## As2CoHfY (10-10) (space group P63mc, no. 186), 10.4 Å film
r2SCAN meta-GGA results
surface energy γ: 1.91 J/m2

## Mo3Ta2 (110) (space group P4/mmm, no. 123), 4.5 Å film
HSE06 hybrid DFT results
remark: doubtful: it includes the strain energy of another functional's geometry
surface energy γ: 3.13 J/m2

## GaInS2Se (010) (space group Cm, no. 8), 5.7 Å film
DFT-LDA results
remark: doubtful: it includes the strain energy of another functional's geometry
surface energy γ: 0.55 J/m2

## SrAu2P (space group I-4m2), (100) surface, 6.5 Å film
r2SCAN meta-GGA results
surface energy γ: 0.81 J/m2

## MgBe2Se3 (space group Cc), (010) surface, 17.3 Å film
r2SCAN meta-GGA results
surface energy γ: 0.52 J/m2

## Al2NiPd3Zr2 (11-20) (space group P3m1, no. 156), 10.5 Å film
SOGGA results
remark: doubtful: it includes the strain energy of another functional's geometry
surface energy γ: 2.05 J/m2

## CuHf4P (101) (space group P4/mcc, no. 124), 8.1 Å film
r2SCAN meta-GGA results
surface energy γ: 1.95 J/m2

## Al3PtTa2 (10-10) (space group P63/mmc, no. 194), 13.4 Å film
SOGGA results
remark: doubtful: it includes the strain energy of another functional's geometry
surface energy γ: 2.36 J/m2

## Al3V5 (100) (space group I-4m2, no. 119), 7.4 Å film
HSE06 hybrid DFT results
remark: doubtful: it includes the strain energy of another functional's geometry
surface energy γ: 2.49 J/m2

## HgSSeZn (110) (space group P2221, no. 17), 8.1 Å film
AM05 results
surface energy γ: 0.27 J/m2

## HfN4Zr3 (110) (space group P4/mmm, no. 123), 6.8 Å film
HSE06 hybrid DFT results
remark: doubtful: it includes the strain energy of another functional's geometry
surface energy γ: 1.51 J/m2

## Cu2CdGeSSe3 (space group Cm), (010) surface, 12.0 Å film
AM05 results
remark: doubtful: it includes the strain energy of another functional's geometry
surface energy γ: 0.54 J/m2

## NbPd2Zr3 (101) (space group P4/mmm, no. 123), 12.7 Å film
HSE06 hybrid DFT results
remark: doubtful: it includes the strain energy of another functional's geometry
surface energy γ: 2.03 J/m2

## GaSc3Zn2 (110) (space group P4/mmm, no. 123), 7.0 Å film
r2SCAN meta-GGA results
surface energy γ: 1.40 J/m2

## BiIn2O5 (110) (space group C2/c, no. 15), 10.0 Å film
DFT (PBEsol) results
remark: doubtful: the cells may differ in a second way, such as a distortion that only some of them made, so their differences needn't come from the stated change
surface energy γ: 1.06 J/m2

## Cu2CdSiSe3Te (space group Cm), (010) surface, 12.3 Å film
PET-OMat-S (machine-learned potential) results
surface energy γ: 0.38 J/m2

## AuI6Tl (100) (space group C2/m, no. 12), 7.2 Å film
r2SCAN meta-GGA results
surface energy γ: 0.18 J/m2

## Rb2PdH4 (space group P42/mnm), (100) surface, 14.5 Å film
WC results
remark: doubtful: it includes the strain energy of another functional's geometry
surface energy γ: 0.18 J/m2

## MoTa4W (110) (space group P4/mmm, no. 123), 9.1 Å film
r2SCAN meta-GGA results
surface energy γ: 2.76 J/m2

## Cu2Al (space group I41/amd), (001) surface, 16.7 Å film
HISS results
remark: doubtful: it includes the strain energy of another functional's geometry
surface energy γ: 1.53 J/m2

## HfFe4Ge6 (space group I-42m), (001) surface, 4.3 Å film
DFT-LDA results
remark: doubtful: it includes the strain energy of another functional's geometry
surface energy γ: 2.17 J/m2

## Al2CuPt2Ti (110) (space group P2/m, no. 10), 7.5 Å film
HSE06 hybrid DFT results
remark: doubtful: it includes the strain energy of another functional's geometry
surface energy γ: 1.19 J/m2

## HfPo (11-20) (space group P63/mmc, no. 194), 3.7 Å film
r2SCAN+SOC results
remark: doubtful: it includes the strain energy of another functional's geometry
surface energy γ: 0.57 J/m2

## CaGeTa (101) (space group P4/nmm, no. 129), 7.2 Å film
r2SCAN+SOC results
remark: doubtful: it includes the strain energy of another functional's geometry
surface energy γ: 1.73 J/m2